Relaxed structures from a DFT study of interstitial H near the interface of HfO2/SiO2 on Si0.5Ge0.5(001) strained to Si

They can include metastable forms and reference structures, such as a clean host or a free molecule. Learned potentials proposed many of the starting structures, and made any amorphous part.

A periodic cell (Ge80H9Hf66O260Si164, net moment 1 μB), relaxed in HSE06:
579
Lattice="10.8885 10.8885 0 -10.8885 10.8885 0 1.0953 -0.3708 38.3968" pbc="T T T"
O -8.053 13.621 0.017
O 2.837 13.621 0.016
O -2.585 8.114 0.065
Si -1.44 9.261 0.144
O -2.585 19.001 0.065
Si -1.44 20.148 0.145
Si 1.955 7.05 0.244
Si -6.878 9.433 0.222
Si 4.016 9.435 0.231
Si -6.872 14.735 0.169
Si 4.017 14.736 0.169
Si 1.952 17.936 0.241
Si 1.586 1.724 0.274
Si -3.687 6.96 0.347
Si 1.588 12.613 0.274
Si -3.687 17.848 0.349
Si -1.796 3.606 0.447
Si -3.426 12.687 0.439
Si 7.461 12.685 0.442
Si -1.796 14.496 0.445
Si 0.189 8.101 1.441
Si 0.188 18.987 1.442
Ge -5.308 8.221 1.516
Ge 5.585 8.219 1.526
Si -8.072 10.971 1.499
Si 2.817 10.973 1.504
Si 3.003 5.476 1.574
Si -2.434 10.921 1.568
Si 8.454 10.917 1.572
Si -5.261 13.63 1.551
Si 5.626 13.632 1.553
Si 3 16.365 1.573
Ge 0.053 2.789 1.668
Si -2.597 5.402 1.685
Ge 0.052 13.679 1.666
Si -2.596 16.29 1.687
Si -1.145 6.785 2.929
Ge -9.37 9.511 2.881
Ge 1.517 9.512 2.884
Ge -3.904 9.596 2.931
Ge 6.991 9.592 2.943
Si -6.655 12.262 2.905
Si 4.232 12.265 2.91
Si -1.144 17.672 2.931
Ge 1.527 4.189 2.972
Ge -6.598 6.841 3.013
Ge 4.293 6.837 3.018
Ge 1.523 15.08 2.972
Ge -1.159 1.313 3.1
Ge -3.985 4.09 3.066
Ge -1.161 12.204 3.099
Ge -3.985 14.975 3.065
Si 2.893 2.735 4.297
Si -2.533 8.165 4.279
Si -5.329 10.908 4.335
Si 5.56 10.909 4.339
Si 2.889 13.629 4.3
Si -2.524 19.047 4.292
Si -2.553 2.731 4.41
Si 0.144 5.485 4.398
Si -7.991 8.221 4.353
Si 2.897 8.219 4.352
Ge -10.653 10.834 4.444
Ge 0.232 10.837 4.444
Si -2.555 13.619 4.413
Si 0.143 16.373 4.404
Ge -5.286 5.491 4.486
Ge 5.606 5.483 4.489
Ge 1.545 6.837 5.747
Ge -3.935 12.237 5.749
Ge 1.546 17.728 5.75
Ge 1.59 1.402 5.796
Si -1.191 4.096 5.775
Ge 4.164 4.087 5.788
Ge -3.856 6.883 5.812
Ge 7.04 6.867 5.819
Ge -1.25 9.506 5.769
Ge 9.652 9.501 5.779
Si -6.641 9.553 5.762
Si 4.246 9.552 5.762
Ge 6.956 12.24 5.75
Ge 1.582 12.297 5.798
Si -1.195 14.984 5.781
Ge 4.158 14.987 5.786
Si 0.146 2.733 7.171
Si -2.52 5.455 7.168
Si 2.873 5.493 7.185
Si -5.305 8.208 7.186
Ge 0.143 8.159 7.183
Si 5.587 8.198 7.176
Si -7.956 10.904 7.185
Si -2.562 10.911 7.168
Si 2.924 10.906 7.179
Si 8.331 10.909 7.163
Ge -5.297 13.618 7.17
Si 0.138 13.626 7.181
Ge 5.589 13.63 7.162
Si -2.519 16.33 7.194
Si 2.873 16.392 7.193
Ge 0.161 19.049 7.203
Si 9.674 12.257 8.546
Ge -3.918 4.129 8.565
Ge 1.529 4.108 8.563
Si -6.647 6.827 8.574
Ge -1.226 6.807 8.625
Si 4.247 6.813 8.558
Ge 6.995 9.54 8.567
Ge -9.342 9.558 8.59
Ge -3.898 9.551 8.582
Ge 1.517 9.562 8.563
Ge -6.648 12.273 8.625
Si -1.225 12.26 8.556
Ge 4.236 12.281 8.608
Ge -3.917 14.988 8.59
Ge 1.523 15.007 8.566
Ge -1.217 17.696 8.637
Si 2.887 8.168 9.919
Si 0.083 10.879 9.941
Si 10.985 10.879 9.94
Si 8.321 13.614 9.926
Si 2.92 2.81 9.99
Ge 0.156 5.437 10.035
Si 5.569 5.448 9.968
Si -7.972 8.181 9.981
Si -2.563 8.198 10.017
Si 8.327 8.199 10.02
Ge -5.235 10.932 10.042
Ge 5.647 10.923 10.005
Si -2.568 13.591 9.977
Si 2.916 13.704 9.98
Si 5.575 16.353 9.966
Ge 0.168 16.337 10.058
Ge 1.522 1.369 11.225
Ge 1.513 12.265 11.212
Ge 4.223 9.527 11.326
Ge -1.292 4.07 11.393
Si 4.277 4.124 11.435
Ge -3.944 6.81 11.373
Ge 6.941 6.797 11.358
Ge 1.546 6.861 11.394
Ge -6.608 9.522 11.407
Si -1.236 9.548 11.413
Si 9.663 9.555 11.41
Ge 7.003 12.321 11.437
Ge -1.287 14.97 11.41
Si 4.281 15.02 11.414
Ge 1.549 17.761 11.442
Ge -3.883 12.304 11.518
Si -7.982 10.987 12.639
Si 2.888 10.977 12.616
Ge 0.118 2.623 12.689
Ge 0.139 13.527 12.695
Si -2.617 5.468 12.802
Si 2.914 5.503 12.782
Si 0.128 8.198 12.778
Ge 5.557 8.151 12.796
Si 8.314 10.882 12.826
Si 5.593 13.648 12.849
Si -2.612 16.372 12.817
Si 2.976 16.417 12.796
Si 0.121 19.111 12.824
Ge -5.238 8.171 12.904
Si -2.578 10.828 12.895
Si -5.282 13.688 12.911
Ge 1.512 4.066 13.988
Ge -9.29 9.627 14.039
Ge 1.571 9.621 14.011
Ge 1.59 14.947 13.968
Si -1.226 6.826 14.137
Si -6.668 12.223 14.146
Si 4.224 12.197 14.112
Ge 6.901 9.553 14.217
Ge -1.173 12.159 14.229
Ge 9.711 12.155 14.245
Si -1.231 17.709 14.172
Ge 4.11 6.896 14.318
Ge 6.938 15.008 14.293
Ge -3.936 15.088 14.362
Ge 4.19 17.773 14.38
Ge -3.877 9.519 14.465
Si -0.027 5.223 15.315
Si 0.036 16.069 15.279
Si 2.609 2.523 15.364
Si 5.04 10.429 15.444
Si 2.639 13.386 15.356
Si 0.528 0.203 15.524
Si -2.212 2.974 15.473
Si -7.639 8.802 15.519
Si 3.227 8.814 15.489
Si -5.849 10.457 15.493
Si 0.523 11.091 15.506
Si -2.186 13.858 15.475
Si 5.784 5.925 15.632
Si -5.053 5.766 15.65
Si -2.645 7.827 15.761
O 1.525 1.434 15.921
O -1.108 4.114 15.912
O 6.796 7.207 15.922
O 1.543 12.301 15.89
O -0.961 14.878 15.863
O -3.844 6.773 16.071
Si -2.483 17.905 16.165
H 0.721 5.866 16.415
H 0.729 16.725 16.411
H -2.426 16.503 16.639
O 3.091 3.326 16.694
O 3.116 14.147 16.71
H 5.36 10.889 16.825
O -2.704 13.12 16.835
O 8.166 13.104 16.822
O 0.322 10.291 16.924
H -5.598 10.928 16.885
O 0.33 21.174 16.938
O 2.494 8.706 16.979
O 2.496 19.58 17
O 5.209 5.522 17.095
O 5.155 16.269 17.073
O -1.949 8.055 17.239
O -1.917 18.803 17.41
Si 1.296 9.376 17.863
Si 1.328 20.299 17.887
Si 2.637 3.415 18.246
O -4.366 14.483 18.237
O -0.832 5.905 18.324
Si -2.984 13.645 18.337
Si 7.912 13.596 18.339
Si 2.66 14.2 18.262
O 6.53 14.43 18.284
O 1.117 4.013 18.37
O 1.146 14.796 18.408
Si 5.368 4.699 18.462
Si -1.077 7.495 18.499
O 0.357 8.235 18.513
Si 5.356 15.515 18.475
O -0.616 16.801 18.463
O 0.405 19.204 18.634
Si -0.966 18.36 18.655
O -1.599 3.454 18.796
O -1.606 14.393 18.795
O 3.869 4.254 18.913
O 2.737 12.718 18.873
O -8.158 12.836 18.889
Si -0.34 4.492 18.962
O -8.837 10.311 19.014
O 3.878 15.034 18.956
Si -0.273 15.324 19.026
O 1.97 10.228 19.06
O -3.381 12.436 19.308
O 7.539 12.363 19.289
O -4.933 5.574 19.641
O 5.983 5.594 19.661
Si -8.751 11.696 19.847
O -1.843 7.757 19.935
Si 2.108 11.627 19.866
O -1.779 18.597 20.054
O 0.632 1.303 20.22
O 0.62 12.176 20.245
O -4.178 10.104 20.301
O 6.756 10.053 20.323
O -0.126 4.717 20.535
Si 7.611 11.421 20.586
Si -3.31 11.46 20.581
O -0.076 15.488 20.607
O 9.208 11.148 20.784
O -1.715 11.164 20.765
Si -4.47 5.192 21.147
O -7.881 11.52 21.188
O 2.978 11.469 21.209
Si -4.459 16.08 21.165
Si -0.423 1.046 21.389
O -3.027 4.535 21.413
Si -0.454 11.921 21.399
O -3.013 15.431 21.427
Si -1.649 7.991 21.533
Hf -4.844 8.812 21.618
Hf 6.055 8.792 21.645
Si -1.637 18.867 21.642
O -4.467 6.667 21.839
O -5.563 15.048 21.785
O 5.316 15.058 21.786
O 6.427 6.657 21.874
O -0.477 8.938 21.919
O 3.305 5.77 22.007
O -3.764 12.11 21.979
O 7.139 12.085 21.971
O 3.282 16.657 22.01
O -0.508 19.86 22.025
O -0.803 2.421 22.236
Hf -1.131 4.473 22.15
O -6.684 8.235 22.203
O 4.207 8.235 22.228
Hf -1.134 15.334 22.195
O -0.826 13.286 22.265
O -1.534 6.578 22.381
O 7.892 8.545 22.428
O -2.988 8.568 22.355
O 2.889 3.166 22.509
Si 3.932 4.378 22.538
O 1.608 7.708 22.479
O 2.892 14.043 22.52
Si 3.922 15.268 22.538
O -1.506 17.454 22.475
O 1.607 18.62 22.484
O 0.252 0.303 22.662
Si 3.067 7.197 22.711
O 0.191 11.158 22.674
Si 3.064 18.094 22.703
O -5.413 10.26 22.91
O 5.466 10.259 22.914
Hf -7.709 11.946 23.108
Hf 3.178 11.929 23.121
O 0.431 4.817 23.48
Hf 0.74 9.232 23.453
O 0.428 15.694 23.504
Hf 0.764 20.147 23.49
O -8.224 9.977 23.611
O 2.635 9.96 23.62
Hf -3.267 6.645 23.652
Hf -3.274 17.52 23.701
Hf -4.265 11.744 23.864
Hf 6.628 11.739 23.859
O -5.957 12.831 23.91
O 4.94 12.828 23.907
O 1.637 1.837 24.073
O 1.622 12.709 24.059
O 3.881 4.608 24.191
O -4.374 5.021 24.159
O 3.879 15.5 24.191
O -4.383 15.891 24.174
Hf -0.402 1.559 24.28
O -1.992 4.875 24.27
Hf -0.412 12.426 24.299
O 8.454 12.882 24.336
O -1.996 15.747 24.316
O 3.389 7.216 24.384
O -4.961 7.617 24.381
O 5.918 7.608 24.407
O -2.443 12.871 24.358
O 3.397 18.115 24.375
Hf 1.884 3.846 24.515
Hf -6.391 9.204 24.463
Hf 4.487 9.198 24.463
Hf 1.885 14.719 24.522
O 0.615 7.831 24.988
O 0.625 18.726 25.003
Hf -0.425 6.039 25.064
O -2.117 7.447 25.112
O -0.21 10.603 25.071
O 10.688 10.625 25.064
Hf -0.421 16.931 25.073
O -2.115 18.336 25.141
O -4.625 10.162 25.231
O 6.262 10.162 25.23
Hf 5.078 5.918 25.339
Hf 7.544 14.504 25.346
Hf 5.086 16.816 25.322
O -7.133 11.229 25.415
O 3.753 11.227 25.395
Hf -3.353 14.495 25.368
O 0.152 3.078 25.592
O 0.16 13.951 25.602
O 1.412 5.492 25.795
O 1.419 16.379 25.797
O -4.283 12.57 25.87
O 6.622 12.571 25.861
Hf -6.319 13.081 26.048
Hf 4.585 13.083 26.04
O 2.751 3.021 26.233
O 2.759 13.893 26.231
Hf 2.193 7.325 26.346
O -5.269 14.9 26.285
O 5.63 14.902 26.261
Hf 2.203 18.21 26.349
O -7.137 8.783 26.36
O 3.747 8.782 26.361
O -4.15 6.275 26.662
O 6.742 6.266 26.67
O 3.788 6.035 26.849
O 3.8 16.92 26.842
O -1.066 6.002 26.938
O -2.244 9.769 26.856
O 8.654 9.774 26.86
O -1.053 16.889 26.952
Hf -2.549 7.585 27.113
Hf 8.343 7.584 27.133
Hf -0.324 10.425 27.125
Hf 10.571 10.437 27.123
Hf -4.025 10.648 27.095
Hf 6.87 10.648 27.089
O 1.499 0.78 27.191
O -2.861 3.76 27.242
O 1.32 9.123 27.206
Hf 3.059 10.477 27.242
O 1.493 11.661 27.188
O 1.322 20.015 27.209
Hf -7.829 10.475 27.251
O -2.865 14.643 27.26
O -0.917 1.464 27.376
O -0.924 12.342 27.377
Hf 0.976 2.718 27.494
Hf 0.975 13.598 27.5
O -6.16 11.796 27.692
O 4.735 11.788 27.677
O -4.348 8.826 27.895
O 6.548 8.826 27.896
Hf -4.338 4.921 28.227
Hf -4.339 15.809 28.243
O -0.874 7.94 28.349
O 1.978 6.905 28.403
O 1.99 17.797 28.403
O -0.876 18.824 28.367
O -0.463 3.92 28.533
O -3.589 12.028 28.523
O 7.301 12.033 28.516
O -0.463 14.799 28.54
O 2.278 3.79 28.655
Hf -1.975 13.384 28.719
Hf 8.913 13.392 28.712
O 2.28 14.676 28.653
Hf 3.416 5.473 28.831
O -5.945 14.577 28.817
O 4.948 14.57 28.793
Hf 3.42 16.357 28.824
O -2.825 6.179 28.876
O -2.823 17.062 28.888
Hf -0.894 5.862 29.078
Hf -0.891 16.742 29.087
O -5.63 6.396 29.18
O 5.255 6.403 29.181
O -8.08 9.721 29.212
O 2.809 9.723 29.204
O -0.229 10.329 29.204
O 10.662 10.333 29.199
Hf 0.871 8.513 29.31
Hf 0.87 19.399 29.312
Hf -5.256 12.774 29.54
Hf 5.634 12.774 29.532
O 0.958 1.871 29.689
Hf -5.083 8.334 29.723
Hf 5.804 8.34 29.722
O 0.959 12.754 29.687
O -3.554 14.35 29.748
O 7.335 14.357 29.739
O -5.444 10.487 29.984
O 5.443 10.489 29.98
O -7.121 12.399 30.234
O 3.768 12.4 30.225
O 0.21 6.94 30.444
O 0.222 17.82 30.446
Hf 2.392 2.972 30.534
Hf 2.392 13.859 30.533
O -1.58 12.76 30.607
O 9.305 12.763 30.6
O 2.928 5.111 30.711
O -3.472 8.213 30.705
O 7.414 8.217 30.705
O 2.937 15.993 30.706
Hf -7.237 10.371 30.857
Hf 3.647 10.372 30.852
Hf 0.041 11.373 30.917
Hf 10.928 11.375 30.914
O -1.312 4.651 31.081
O -1.313 15.539 31.085
O -6.438 8.483 31.227
O 4.447 8.486 31.225
O 0.939 9.359 31.218
O 0.928 20.246 31.218
O -5.001 13.385 31.581
O 5.887 13.39 31.574
Hf -2.925 14.127 31.736
Hf 7.964 14.13 31.729
O 1.979 0.845 31.929
O 1.984 11.737 31.927
O 1.097 3.687 31.99
O 1.098 14.576 31.988
Si -0.271 4.494 32.294
Si -3.139 8.404 32.27
Si 7.749 8.405 32.27
Si -0.271 15.381 32.297
O 3.541 3.388 32.392
O -3.78 4.922 32.415
O 3.54 14.273 32.392
O -3.781 15.809 32.419
O -1.682 7.84 32.529
Hf 0.306 7.864 32.474
O -1.683 18.727 32.526
Hf 0.306 18.75 32.474
O 2.431 7.215 32.59
O -3.387 9.947 32.65
O -0.974 10.98 32.608
O 9.912 10.987 32.606
O 2.432 18.103 32.589
O 7.502 9.948 32.651
Hf 2.549 5.188 32.788
Si -6.029 13.488 32.845
Si 4.862 13.489 32.842
Hf 2.55 16.076 32.784
O 0.386 5.809 32.943
O 0.387 16.696 32.947
O -7.638 9.84 33.026
O 3.251 9.842 33.026
O -3.041 12.588 32.962
O 7.843 12.592 32.957
O -4.347 7.588 33.084
O 6.541 7.588 33.084
O -6.607 12.008 33.21
O 4.287 12.008 33.207
O 4.765 5.954 33.272
Hf -6.795 7.953 33.289
Hf 4.092 7.954 33.289
Si -2.443 11.131 33.255
Si 8.444 11.135 33.253
Si -8.114 11.36 33.318
Si 2.78 11.363 33.317
O 4.766 16.841 33.271
O -1.08 3.577 33.397
Si -4.476 5.939 33.421
Si 6.412 5.94 33.423
O -1.079 14.463 33.398
O -5.437 14.203 34.184
O 5.453 14.203 34.182
O 0.323 8.714 34.266
O 0.321 19.602 34.266
O 1.945 0.775 34.63
O 1.948 11.667 34.627
O 2.472 5.21 34.746
O 2.474 16.095 34.743
O -3.671 5.841 34.835
O -3.674 16.732 34.837
O -2.597 10.951 34.877
O 8.291 10.956 34.875
Si -0.875 3.424 35.057
O 3.453 7.62 35.144
Si -0.875 14.311 35.06
O 3.453 18.506 35.144
O 0.646 2.869 35.411
O 0.646 13.758 35.413
O -1.221 4.905 35.586
O -1.598 7.454 35.58
O -2.071 13.387 35.584
O 8.816 13.39 35.583
O -1.225 15.791 35.588
O -1.599 18.341 35.581
O 3.506 2.523 35.66
Si -0.106 8.134 35.699
O 3.507 13.413 35.659
Si -5.759 13.673 35.708
Si 5.131 13.676 35.707
Si -0.107 19.021 35.699
Si 1.979 1.937 35.767
Si -2.369 6.048 35.793
Si 2.476 6.46 35.764
O -4.67 12.451 35.828
O 6.219 12.454 35.828
Si 1.981 12.827 35.767
Si -2.371 16.936 35.795
Si 2.475 17.345 35.762
Si -3.06 12.127 35.879
Si 7.829 12.13 35.88
O 0.97 17.872 36.05
O 0.971 6.987 36.054
O -0.058 9.205 36.949
O -5.432 14.662 36.964
O 5.457 14.664 36.964
O -0.057 20.09 36.95
O 1.894 1.225 37.217
O 2.889 5.889 37.229
O 1.897 12.113 37.216
O 2.886 16.773 37.227
O -2.981 5.955 37.291
O -2.983 16.843 37.294
H -5.192 9.614 37.371
H 5.705 9.615 37.382
O -2.749 11.673 37.385
O 8.14 11.675 37.385
H -0.241 3.656 37.508
H -0.239 14.55 37.507
O -6.908 7.947 38.216
O 3.988 7.948 38.222
